Simulation summary

When a neutral Y interstitial in YRuIn5 (space group P4/mmm) (28-atom cell) is calculated with GGA-PBEsol, the density of states within about 0.4 eV of the Fermi level is 0.412 states/eV per atom.

We ran HSE06 on triclinic Ba3Sr3Ca8 (space group No. 2) and found that its density of states within about 0.4 eV of the Fermi level is 1.031 states/eV per atom.

When copper substituting for iridium (site 3 of 3) in tetragonal Ca2Ir4NiP3 (space group No. 115) (1/12 substitution) is calculated with HSE06, the density of states within about 0.4 eV of the Fermi level is 0.346 states/eV per atom.

When NbMnAs (space group P-62m) is calculated with HISS (remark: not the ground state), the density of states within about 0.4 eV of the Fermi level is 0.347 states/eV per atom, the spin polarisation near the Fermi level is 9.14 % and the largest spin moment on one atom is 4.018 μB.

When hexagonal ordered TaAs0.4P0.6 (space group No. 187) is calculated with HSE06, the density of states within about 0.4 eV of the Fermi level is 0.114 states/eV per atom.

We ran r²SCAN on Ga substituting for Si in V4SiSb2 (space group C2/c) (1 in 4) and found that its density of states within about 0.4 eV of the Fermi level is 0.757 states/eV per atom.

When monoclinic PtSTe (space group No. 6) is calculated with r2SCAN+SOC, the density of states within about 0.4 eV of the Fermi level is 0.312 states/eV per atom.

When phosphorus substituting for carbon in hexagonal La5Pb3C (space group No. 193) (1/4 substitution) is calculated with BEEF-vdW, the density of states within about 0.4 eV of the Fermi level is 0.853 states/eV per atom.